Simulation summary

Within r2SCAN, on the structure from HSEsol, of the electrons alone, at long wavelengths, CsEr2Cu3Se5 (Cmcm) is found to have a refractive index n (r2SCAN) of 2.809 and a r2SCAN birefringence of 0.163.

Cu₃TaTe₃S (R3m) was studied in r2SCAN, on the structure from HSEsol, of the electrons alone, at long wavelengths, where its refractive index n (r2SCAN) equals 2.809 and its r2SCAN birefringence equals 0.115.